First-principles data

1. 4H-SiC, P at an interstitial site, 4H structure, charge state +3, defect density 1e20 cm^-3, orientationally averaged, electron-phonon scattering not included: PBEsol (partly with r2SCAN force constants) + T-matrix and Boltzmann transport (remark: the same calculation in r2SCAN missed its lab check on dopants that give free carriers; the defect's scattering is probably a little low; from a small supercell, whose images affect the defect strongly; the force constants are rough) lattice thermal conductivity at 300 K (free paths limited by boundaries to 20 nm) 22.6 W/(m K), lattice thermal conductivity at 300 K (free paths limited by boundaries to 100 nm) 48.7 W/(m K), lattice thermal conductivity at 300 K (free paths limited by boundaries to 1000 nm) 109 W/(m K)